MGGAC gives orthorhombic In3P2As in Imm2 a directional harmonic mean hole mass ⟨1/m_h*⟩⁻¹ of 0.211 m_e. LDA predicts that Cu2CdTiS4 in I-42m (remark: doubtful) has a directional harmonic mean hole mass ⟨1/m_h*⟩⁻¹ of 0.994 m_e. SOGGA predicts that monoclinic RbK3Tl2I6 in C2 has a directional harmonic mean hole mass ⟨1/m_h*⟩⁻¹ of 0.830 m_e and a mixing enthalpy with respect to Immm K2TlI3 and Immm Rb2TlI3 of 0.672 meV per atom. r2SCAN+SOC gives trigonal RaMgSbH in P3m1 a directional harmonic mean hole mass ⟨1/m_h*⟩⁻¹ of 0.451 m_e. r²SCAN gives triclinic Mg3Zn2S4Te in P1 a directional harmonic mean hole mass ⟨1/m_h*⟩⁻¹ of 0.674 m_e, a maximum phonon frequency at Γ (simulation cell) of 349.1 cm⁻¹ and a mixing enthalpy with respect to I-4 Zn5S4Te and I-4 Mg5S4Te of 19.46 meV per atom. r2SCAN+SOC gives monoclinic K4AuICl2 in P2/m (remark: doubtful) a directional harmonic mean hole mass ⟨1/m_h*⟩⁻¹ of 1.493 m_e. WC gives hexagonal CsIrTe2 in P63/mmc a directional harmonic mean hole mass ⟨1/m_h*⟩⁻¹ of 1.000 m_e. PBEsol predicts that rhombohedral CsNa2YCl6 in R3 (remark: doubtful) has a directional harmonic mean hole mass ⟨1/m_h*⟩⁻¹ of 2.577 m_e. PBEsol+U gives Zn2SnSe4 in I-42m a directional harmonic mean hole mass ⟨1/m_h*⟩⁻¹ of 0.338 m_e. PBEsol gives KLa2F7 in Cmmm (remark: doubtful) a directional harmonic mean hole mass ⟨1/m_h*⟩⁻¹ of 1.801 m_e. r²SCAN gives orthorhombic Cs2PtP2 in Cmcm (remark: doubtful) a directional harmonic mean hole mass ⟨1/m_h*⟩⁻¹ of 0.773 m_e. r²SCAN predicts that tetragonal Li2BaZrO4 in I-42m has a directional harmonic mean hole mass ⟨1/m_h*⟩⁻¹ of 1.568 m_e.